Simulation summary

SrMg2Cu2 [I4/mmm] by MS1 -> E_f -0.07 eV atom⁻¹
IrCu2Al3 [P-3m1] by BLYP -> E_f -0.53 eV atom⁻¹
LiTlSSe [I212121] by DFT-PBEsol -> E_f -0.62 eV atom⁻¹
BaMnSi [P4/nmm] by DFT (LDA) (remark: doubtful: it includes the strain energy of another functional's geometry) -> E_f -0.06 eV atom⁻¹
Sc4SiSeS2 [P2/m] by optB88-vdW (remark: doubtful: it includes the strain energy of another functional's geometry) -> E_f -1.75 eV atom⁻¹
CsNbBr6 [R-3m] by PET-MAD-S 1.6 (machine-learned potential) -> E_f -1.43 eV atom⁻¹
VPt [P4/mmm] by DFT-PBEsol -> E_f -0.57 eV atom⁻¹
LiPbAs [P4/nmm] by mBEEF -> E_f -0.39 eV atom⁻¹
AlTaPt2 [Pmm2] by DFT-PBEsol -> E_f -0.74 eV atom⁻¹
Co3NiSi4 [R3] by hybrid DFT (HSE06) (remark: doubtful: it includes the strain energy of another functional's geometry) -> E_f -0.39 eV atom⁻¹
Li2BaP2 [I4/mmm] by revTPSS -> E_f -0.93 eV atom⁻¹
Ga3AlBSb5 [R3m] by DFT-PBEsol -> E_f 0.08 eV atom⁻¹
Mg5OTe4 [I-4m2] by MACE-MPA-0 (machine-learned potential) -> E_f -1.09 eV atom⁻¹
Sr2MgGa7 [C222] by DFT-PBEsol -> E_f -0.43 eV atom⁻¹
BaZrAs2 [P63/mmc] by DFT-PBEsol -> E_f -1.14 eV atom⁻¹
InB3N4 [P-4m2] by BLYP (remark: doubtful: it includes the strain energy of another functional's geometry) -> E_f -0.55 eV atom⁻¹
VPd2Au [P4/mmm] by DFT-PBEsol -> E_f -0.22 eV atom⁻¹
Mg3IrNi2In3 [P-62m] by optB88-vdW -> E_f -0.21 eV atom⁻¹
Sr6SnS8 [Fm-3m] by DFT-PBEsol -> E_f -1.84 eV atom⁻¹
Ti2CuGe [P4/mmm] by N12 -> E_f -0.44 eV atom⁻¹
ZnIn2SnN4 [I-4] by hybrid DFT (HSE06) (remark: doubtful: it includes the strain energy of another functional's geometry) -> E_f 0.07 eV atom⁻¹
LiMgAuSe2 [Pccm] by SevenNet-l3i5 (machine-learned potential) -> E_f -0.88 eV atom⁻¹
Rb2MgHgF6 [Fm-3m] by DFT (LDA) -> E_f -2.83 eV atom⁻¹
Hg3BeSeTe3 [Pmm2] by r²SCAN+SOC -> E_f -0.28 eV atom⁻¹